{"compound": "orthorhombic Ca₃Mn₂O₇", "space_group": "Cmc2₁, orthorhombic", "method": "r2SCAN+U and PBEsol+U", "strongest infrared line [cm-1]": 559, "strongest infrared line's intensity [km/mol]": 1945, "total infrared intensity [km/mol]": 17500, "highest polar longitudinal frequency [cm-1]": 782}
{"compound": "BaGaTaO5", "space_group": "C2/c", "system": "holes", "method": "r2SCAN + spin-orbit coupling", "Seebeck coefficient at 300 K (doping 1e+18 per cm³) [μV/K]": 708, "Seebeck coefficient at 300 K (doping 1e+19 per cm³) [μV/K]": 510, "Seebeck coefficient at 300 K (doping 1e+20 per cm³) [μV/K]": 313, "Seebeck coefficient at 300 K (doping 1e+21 per cm³) [μV/K]": 125}